First-principles data

Within PBEsol+D3(BJ), CsCl-type AgMg (P = 8 GPa) is found to have an average DOS within approximately ±0.2 eV of the Fermi level of 0.249 states/eV per atom and a mean Fermi velocity ⟨v$_F$⟩ of 13.60 10⁵ m/s.

Within DFT-PBE, ZrAg2 (I4/mmm) (remark: without LO-TO splitting) is found to have a highest phonon wavenumber at q = 0 (without LO–TO splitting) of 180 cm-1.